## Ag20Bi3RuF32 (I-4)
r2SCAN meta-GGA results
density: 7.50 g/cm³
cohesive energy: 3.27 eV/atom

## Mg2SnSiAs4 (I-4)
HSE06 hybrid DFT results
calculated least direct gap: 1.90 eV

## BeThN2 (Pna21)
r2SCAN meta-GGA results
net magnetic moment: 0.00 μB per atom

## CsNb3O6 (R-3)
HSE06 hybrid DFT results
calculated band gap: 0.84 eV

## AgTi12B6O6N6 (P-62m)
r2SCAN meta-GGA results
volume: 10.4 Å³ per atom

## Ru3IrTe8 (Pnma)
r2SCAN meta-GGA results
volume: 23.4 Å³ per atom

## La3WO6(BO3) (P63)
r2SCAN meta-GGA results
formation energy: -3.32 eV per atom

## SrCdSn (P-62m), (20-21) facet
r2SCAN meta-GGA results
surface energy: 0.69 J/m²

## Na3Bi2O6 (P2)
HSE06 hybrid DFT results
calculated band gap: 1.15 eV

## Pt3Rh4Se13 (P3)
r2SCAN+rVV10 results
formation energy: -0.41 eV per atom

## Pd4PtBi3Sb (P6_3/mmc)
r2SCAN+rVV10 results
density: 11.98 g/cm³
energy above competing phases: 136 meV/atom
cohesive energy: 4.04 eV/atom
states at Fermi level: 0.46 per eV per atom

## HfTi2Ru2Ir (P-3m1)
r2SCAN meta-GGA results
density: 12.04 g/cm³
energy above competing phases: 64 meV/atom
cohesive energy: 6.75 eV/atom
states at Fermi level: 0.53 per eV per atom

## Cd6ZnSb2Te4 (C2), (11-1) surface
r2SCAN+rVV10 results
remark: may be polar
surface energy: 0.45 J/m²

## DyFeSi (P4/nmm)
r2SCAN meta-GGA results
density: 7.58 g/cm³
energy above competing phases: 48 meV/atom
states at Fermi level: 0.81 per eV per atom

## Cs17Pr18CuS36 (Amm2)
HSEsol results
remark: 4f moments left out
net magnetic moment: 0.00 μB per atom

## Bi2MgO4 (P4/ncc)
r2SCAN meta-GGA results
formation energy: -1.63 eV per atom

## GeO2 (P6_3/mmc)
HSE06+D3 results
net magnetic moment: 0.00 μB per atom

## Na2Al2Si2Te2Se5S (P-1)
r2SCAN+rVV10 results
density: 3.56 g/cm³
energy above competing phases: 39 meV/atom
cohesive energy: 3.75 eV/atom

## RbSiTe2 (Fmm2)
the study of doping limits (r2SCAN, against HSE06's band edges) results
p-type doping limit above the valence-band top: 0.58 eV
n-type doping limit below the conduction-band bottom: 0.79 eV
lower doping limit: 0.58 eV

## NaDyTi2O6 (Pmn2_1), (0 1 0) facet
r2SCAN meta-GGA results
surface energy: 1.05 J/m²

## CuTcO4 (Fd-3m)
r2SCAN+U results
density: 4.70 g/cm³
energy above competing phases: 44 meV/atom

## GaS2 (P-1)
r2SCAN+rVV10 results
net magnetic moment: 0.00 μB per atom

## Cs3InO3 (Cmce)
HSE06 hybrid DFT results
net magnetic moment: 0.00 μB per atom

## Mg2TeO5 (Cmcm), (1 0 0) facet
r2SCAN meta-GGA results
surface energy: 0.93 J/m²

## Ca5Re6O24 (C2)
r2SCAN meta-GGA results
density: 5.95 g/cm³
cohesive energy: 5.82 eV/atom
states at Fermi level: 0.205 per eV per atom

## RbHf2Zr2TiN6 (P-3m1)
r2SCAN meta-GGA results
net magnetic moment: 0.00 μB per atom

## TlV4S8 (R3m)
r2SCAN meta-GGA results
calculated least direct gap: 0.24 eV

## TaNi4Be (P4/nmm), (1 0 0) facet, treated as non-magnetic
r2SCAN meta-GGA results
work function: 4.72 eV

## L12 Pt3Al, (1 1 1) facet
r2SCAN meta-GGA results
remark: on (111), with the saddle 0.12 eV below the gas
barrier to splitting gaseous H2O in r2SCAN: 0.00 eV

## Zn5In4As4Te5 (Cmc2_1)
r2SCAN+rVV10 results
bulk modulus: 55 GPa

## LiSr5GdMg5O12 (P21/m)
HSEsol results
volume: 12.6 Å³ per atom

## Hf3Ti3C4Bi2 (P3m1)
r2SCAN meta-GGA results
shear modulus: 84 GPa
Young's modulus: 214 GPa